First-principles data

At the r2SCAN level, a C dopant on a S site (CS) in titanium monosulfide [P-6m2] (substituted fraction x = 1/27) shows a substitution energy E_sub of 3.17 eV. At the BEEF-vdW level, CaMnRuSi2 [I-4m2] shows a mean density of states in a window of roughly ±0.2 eV centred on EF of 0.476 states/eV per atom, a spin polarization ratio near the Fermi energy of -3.73 % and a highest spin moment of any atom of 2.629 Bohr magnetons. At the LDA level, lithium superoxide(001) [Pbca] (t_film = 11.0 Å) (remark: doubtful: it includes the strain energy of another functional's geometry) shows an E_surf of 0.48 J/m^2. At the SOGGA11 level, a Ni dopant on a Pt site (NiPt) (7-fold site) in Nb4Pt5Sn5 [P1] (substituted fraction x = 1/10) (remark: doubtful: it includes the strain energy of another functional's geometry) shows a substitution energy E_sub of 1.00 eV. At the SOGGA level, HfNiGe2(100) [P4/nmm] (t_film = 3.8 Å) shows a vacuum work function of 4.54 eV. At the HSE06 level, a (001) film of Ni2AuCu8 (about 11 Å thick (on the ordered crystal's own axes)) shows a mean density of states in a window of roughly ±0.2 eV centred on EF of 0.283 states/eV per atom. According to r2SCAN, a neutral Sb vacancy in TiSbTe [C2/m] (30-atom cell) has an avg. 1NN radial relaxation around the defect (+ outward, − inward) of -0.022 Å and a maximum atomic displacement in the host lattice of 0.637 Å. According to SOGGA, a P dopant on a N site (PN) (next to 3 Hf and 3 Nb) in HfNbN2 [P-6m2] (substituted fraction x = 1/24) has a substitution energy E_sub of 3.78 eV.